## CaPt2Al2 (space group I4/mmm, No. 139)
Eliashberg theory (on r²SCAN's linear response, with PBEsol's spin-orbit correction) results
Sommerfeld constant from r2SCAN with any spin-orbit coupling correction included: 6.10 mJ/(mol K²)
anisotropic Migdal–Eliashberg critical temperature Tc (r²SCAN, SOC-corrected where applicable): 0.0 K
electron-phonon coupling constant: 0.32
superconducting critical temperature Tc from the isotropic Eliashberg equations: 0.0 K
product λ⟨ω²⟩ of EPC constant and mean square phonon frequency in r2SCAN, with any SOC correction: 133 meV²
logarithmic average phonon frequency ω_log in r2SCAN, including any spin-orbit correction: 12.8 meV